DFT results

InGa6As7 (I-4m2) | DFT-PBEsol | bulk modulus: 67 GPa
RbScIn2Cl6 (R3) | DFT-HSE06 | E_f: -1.72 eV per atom
CaHfPt2Al (I-4m2) | PET-OMAD-S (machine-learned potential) | lowest zone-center optical phonon frequency (negative if imaginary): 89.45 cm⁻¹
CsRb3K2As2 (P3m1), at 3 GPa | DFT-r2SCAN | calculated bandgap: 0.51 eV
RbAg2F3 (Immm) | PET-MAD-S 1.6 (machine-learned potential) | V/N: 17.2 Å³/atom
Ba2SrZnS4 (Cmmm) | DFT-r2SCAN | ρ: 3.984 g/cc | average nearest-neighbor distance: 2.823 angstrom | unit-cell edge length a: 8.646 angstrom | b-axis lattice constant: 13.04 angstrom | lattice parameter c: 4.110 angstrom | average Zn-site bond length (6 nearest neighbors): 3.009 angstrom
TiNi3 (Fmmm) | r2SCAN+rVV10 | calculated bandgap: 0.00 eV
CaCu (R-3m) | DFT-PBEsol | electron-phonon resistivity at 300 K: 8.6 micro-ohm cm
cubic Ca2Ge, under biaxial strain of -0.75% in the (001) plane | DFT-HSE06 | calculated bandgap: 0.99 eV
L12 ZrRh3 (Pm-3m), +1.2% biaxial strain in the (111) plane | DFT-PBEsol | lowest zone-center optical phonon frequency (negative if imaginary): 146.4 cm⁻¹
Pb5SnTe6 (C2/m), under biaxial strain of +0.75% in the (100) plane | DFT-r2SCAN | V/N: 34.7 Å³/atom
In2AlGaN3Sb (Cm), in the In2AlGaN3As lattice | DFT-r2SCAN (remark: without LO-TO splitting) | highest phonon wavenumber at q = 0 (without LO–TO splitting): 667 cm⁻¹
KRbPdO2 (C2/m) | DFT-PBEsol | calculated minimum direct band gap: 1.532 eV
MgCa2S3 (Immm) | DFT-r2SCAN | directional harmonic mean hole mass ⟨1/m_h*⟩⁻¹: 0.543 mₑ | arithmetic mean of the Voigt and Reuss shear moduli: 44.30 GPa | E_Hill: 108.6 GPa | Poisson's ratio (Hill): 0.226 | polycrystalline longitudinal sound velocity: 6.932 km s⁻¹
WO3 (Pbcn), under 9 GPa pressure | DFT-r2SCAN | lowest zone-center optical phonon frequency (negative if imaginary): -101.7 cm⁻¹
ordered Mg0.5Cd0.5Te0.25S0.75 (Pm) | DFT-r2SCAN | mean high-frequency relative permittivity: 4.910 | static refractive index n(0) averaged over directions: 2.216